## CaPtAs (P-6m2)
MACE-MPA-0 (machine-learned potential) results
volume per atom: 21.4 Å^3/atom